DFT results

Formula & Space group & Case & Theory & Remark & Result \\
\hline
Mo$_2$Pt$_3$Pd & Pmm2, No. 25 & biaxially strained by +2% in the (001) plane & vdW-DF2 & - & volume 17.1 Å³ per atom \\
BaCaTi2O6 & P4/mmm & -1.5% biaxial strain in the (001) plane & CHGNet 0.3.0+D3(BJ) (machine-learned potential) & - & volume 12.0 Å³ per atom \\
Zn2HfSiO6 & R3 & - & MACE-MPA-0 (machine-learned potential) & without LO-TO splitting & highest zone-center phonon 672 cm⁻¹ \\
Zn$_8$S$_7$Se & P3m1, No. 156 & - & DFT (PBE) & doubtful: it includes the strain energy of another functional's geometry & formation energy -0.77 eV per atom \\
cadmium fluoride & - & two-dimensional structure, +3.2% uniaxial strain along the shortest lattice vector & PET-OMat-S (machine-learned potential) & - & energy relative to the unstrained cell 4.090 meV/atom; uniaxial stress, positive in tension 1.117 N/m \\
PbSnGe$_2$ & R3m, No. 160 & - & DFT (PBE) & - & formation energy 0.15 eV per atom \\
In$_2$AsSb & P-4m2, No. 115 & - & DFT (r2SCAN) & - & density 5.566 g/cm³; mean distance to the nearest neighbour 2.714 Å; lattice constant a 4.480 Å; lattice constant c 6.337 Å; mean distance from the In site to its 4 nearest neighbours 2.745 Å \\
LuAg2RuO4 & C2/m & - & WC & - & density of states within about 0.2 eV of the Fermi level 0.461 states/eV per atom; spin polarisation near the Fermi level -74.59 %; largest spin moment on one atom 0.626 μB \\
CaMgFeH$_6$ & F-43m, No. 216 & biaxially strained by -0.75% in the (110) plane & DFT (LDA) & - & energy relative to the unstrained cell 0.556 meV/atom; mean in-plane stress, positive in tension -1.280 GPa \\
CaAlGe & P-6m2, No. 187 & - & DFT (PBEsol) & doubtful: the smearing may have much effect on the result & lowest optical phonon at the zone centre (negative if imaginary) 44.18 cm⁻¹ \\
Pb$_2$ZrGeO$_6$ & Amm2, No. 38 & lattice parameters set to Pb$_2$ZrSnO$_6$ values & DFT (PBEsol) & - & hole mass (harmonic mean over directions) 0.663 m_e \\
InGaAlP3 & C2221 & - & PW91 & doubtful & electron effective mass 0.45 electron masses \\